First-principles data

the transition state of the gas-phase ligand exchange SiHCl(CH2CH3)2 + Zn(C2H5)2 → SiH(CH2CH3)3 + Zn(C2H5)Cl, singlet path | ωB97X-D3(BJ) | magnitude of the imaginary frequency: 239 cm-1 | Si-Zn distance (additional bond between the two reactants): 2.71 Å | Si-Zn Mayer bond order (additional bond between the two reactants): 0.13 | total Hirshfeld charge on the first reactant's atoms: -0.07 e
TS of the protolysis Sn(CH$_3$)$_4$(g) + CH$_3$C(O)OH(g) → Sn(CH$_3$C(O)O)(CH$_3$)$_3$(g) + CH$_4$(g), singlet path | ωB97X-D3(BJ) | magnitude of the imaginary frequency: 1200 cm-1 | total Hirshfeld charge on the first reactant's atoms: 0.19 e
transition state of the gas-phase abstraction Ru(cod)(CO)3 + NH2 → Ru(cyclo[CH2CH2CHCHCH2CHCHCH])(CO)3 + NH3, doublet path; cod: 1,5-cyclooctadiene | ωB97X-D3(BJ) | magnitude of the imaginary frequency: 1420 cm-1 | total Hirshfeld charge on the first reactant's atoms: 0.08 e | net spin population on the first reactant's atoms: 0.41
the transition state of the gas-phase protolysis Sc(N(CH3)2)3 + N2H4 → Sc(N(CH3)2)2(NH2NH) + HN(CH3)2, singlet path | ωB97X-D3(BJ) | magnitude of the imaginary frequency: 1220 cm-1 | total Hirshfeld charge on the first reactant's atoms: -0.13 e
SiHF(CH$_3$)$_2$ + HF → SiHF$_2$CH$_3$ + CH$_4$ TS (protolysis, gas phase), singlet path | ωB97X-D3(BJ) | magnitude of the imaginary frequency: 920 cm-1 | Si-H distance (additional bond between the two reactants): 1.79 Å | Si-H Mayer bond order (additional bond between the two reactants): 0.15 | total Hirshfeld charge on the first reactant's atoms: 0.11 e
first transition state in the aqueous cleavage of the Si-N bond of Si(NH2)2-NH in the ring Si(NH2)2NH(SiH2NH) (a cluster model of silicon nitride) by water (helped by H3PO4), 3 further explicit waters, etchant at 1 mol/L, associative path; at this point: Si-O forms | B3LYP-D4/C-PCM | magnitude of the imaginary frequency: 59 cm-1 | angle between the forming bond and the bond to the leaving group: 166 degrees
transition state of the gas-phase oxidative addition NbHCp2 + CH3OH → NbH2(CH3O)Cp2, singlet path | ωB97X-D3(BJ) | magnitude of the imaginary frequency: 1308 cm-1 | total Hirshfeld charge on the first reactant's atoms: 0.20 e
saddle point for the gas-phase IrCl₃ + SiH₂I₂ → IrCl₂I + SiH₂ClI ligand-exchange reaction, triplet path | ωB97X-D3(BJ) | magnitude of the imaginary frequency: 79 cm-1 | total Hirshfeld charge on the first reactant's atoms: -0.12 e | net spin population on the first reactant's atoms: 1.88
the transition state of the gas-phase protolysis MoCl2I2 + HI → MoClI3 + HCl, triplet path | ωB97X-D3(BJ) | magnitude of the imaginary frequency: 198 cm-1 | total Hirshfeld charge on the first reactant's atoms: 0.06 e | net spin population on the first reactant's atoms: 1.91
Ga(C$_2$H$_5$)$_3$ + HBr → Ga(C$_2$H$_5$)$_2$Br + C$_2$H$_6$ TS (protolysis, gas phase), singlet path | ωB97X-D3(BJ) | magnitude of the imaginary frequency: 649 cm-1 | total Hirshfeld charge on the first reactant's atoms: 0.03 e
TS of the ligand exchange ScCl$_3$(g) + SiF$_4$(g) → ScCl$_2$F(g) + SiClF$_3$(g), singlet path | ωB97X-D3(BJ) | magnitude of the imaginary frequency: 87 cm-1 | total Hirshfeld charge on the first reactant's atoms: 0.11 e
third transition state in the aqueous cleavage of the Ti-O bond of Ti(OH)3-OSi(OH)3 (a cluster model of a silicate of Ti) by HF, 3 further explicit waters, etchant at 1 mol/L, a path on which the metal first binds the new group; at this point: Ti-O breaks | B3LYP-D4/C-PCM | magnitude of the imaginary frequency: 42 cm-1
the transition state of the gas-phase ligand exchange GaH(CH3)2 + SiH4 → GaH2(CH3) + SiH3CH3, singlet path | ωB97X-D3(BJ) | magnitude of the imaginary frequency: 422 cm-1 | Ga-Si distance (additional bond between the two reactants): 2.62 Å | Ga-Si Mayer bond order (additional bond between the two reactants): 0.32 | total Hirshfeld charge on the first reactant's atoms: 0.04 e
saddle point for gas-phase formation of SiF$_3$SiF$_3$ from SiF$_4$ and SiF$_2$ by insertion, singlet path | ωB97X-D3(BJ) | magnitude of the imaginary frequency: 216 cm-1 | total Hirshfeld charge on the first reactant's atoms: -0.10 e
TS of the ligand exchange SiHCl$_2$CH$_2$CH$_3$(g) + Zn(C$_2$H$_5$)$_2$(g) → SiCl$_2$(CH$_2$CH$_3$)$_2$(g) + ZnH(C$_2$H$_5$)(g), singlet path | ωB97X-D3(BJ) | magnitude of the imaginary frequency: 117 cm-1 | Si-Zn distance (additional bond between the two reactants): 2.52 Å | Si-Zn Mayer bond order (additional bond between the two reactants): 0.33 | total Hirshfeld charge on the first reactant's atoms: -0.19 e
transition state of the gas-phase reaction Hf(MeCp)2(CH3)2 + Si(OH)(CH3)(OSiH3)2 → Hf(OSi(CH3)(OSiH3)2)(MeCp)2(CH3) + CH4, singlet path; second reactant: a molecular model of a silanol beside a methyl; surface modeled: a low-k organosilicate | ωB97X-D3(BJ) | magnitude of the imaginary frequency: 316 cm-1 | Hf-H distance (additional bond between the two reactants): 2.23 Å | Hf-H Mayer bond order (additional bond between the two reactants): 0.13 | total Hirshfeld charge on the first reactant's atoms: 0.04 e
first transition state in the aqueous cleavage of the Hf-O bond of Hf(OH)3-OAl(OH)2(H2O) (a cluster model of doped or mixed HfO2) by HF with H3O⁺, 3 further explicit waters, etchant at 1 mol/L, its parts already together, a path on which the metal first binds the new group; at this point: Hf-F forms | B3LYP-D4/C-PCM | magnitude of the imaginary frequency: 91 cm-1 | angle between the forming bond and the bond to the leaving group: 61 degrees
MoF$_6$ + CH$_3$SH → Mo(CH$_3$S)F$_5$ + HF TS (protolysis, gas phase), singlet path | ωB97X-D3(BJ) | magnitude of the imaginary frequency: 777 cm-1 | total Hirshfeld charge on the first reactant's atoms: -0.19 e
the transition state of the gas-phase ligand exchange WBr5 + BCl3 → WBr4Cl + BBrCl2, doublet path, step 1 of 2 | ωB97X-D3(BJ) | magnitude of the imaginary frequency: 116 cm-1 | total Hirshfeld charge on the first reactant's atoms: -0.05 e | net spin population on the first reactant's atoms: 0.98
transition state of the gas-phase protolysis Ru(C2H5)Cp(CO)2 + HBr → RuCpBr(CO)2 + C2H6, singlet path, step 1 of 2 | ωB97X-D3(BJ) | magnitude of the imaginary frequency: 1211 cm-1 | Ru-H distance (additional bond between the two reactants): 1.99 Å | Ru-H Mayer bond order (additional bond between the two reactants): 0.17 | total Hirshfeld charge on the first reactant's atoms: 0.38 e
TS for gas-phase activation of H$_2$O by Mo(CH$_2$CHCHCH$_2$)$_2$ via oxidative addition to form MoH(CH$_2$CHCHCH$_2$)$_2$(OH), singlet path | ωB97X-D3(BJ) | magnitude of the imaginary frequency: 1270 cm-1 | total Hirshfeld charge on the first reactant's atoms: 0.11 e
the transition state of the gas-phase protolysis GeCl3F + HF → GeCl2F2 + HCl, singlet path | ωB97X-D3(BJ) | magnitude of the imaginary frequency: 439 cm-1 | total Hirshfeld charge on the first reactant's atoms: -0.05 e
the transition state of the gas-phase ligand exchange TaI5 + BCl3 → TaClI4 + BCl2I, singlet path, step 2 of 2 | ωB97X-D3(BJ) | magnitude of the imaginary frequency: 175 cm-1 | total Hirshfeld charge on the first reactant's atoms: 0.12 e
first transition state in the aqueous cleavage of the Hf-O bond of Hf(OH)3-OHf(OH)3 (a cluster model of HfO2) by acetic acid, 3 further explicit waters, etchant at 1 mol/L, a path on which the metal first binds the new group; at this point: Hf-O forms | B3LYP-D4/C-PCM | magnitude of the imaginary frequency: 90 cm-1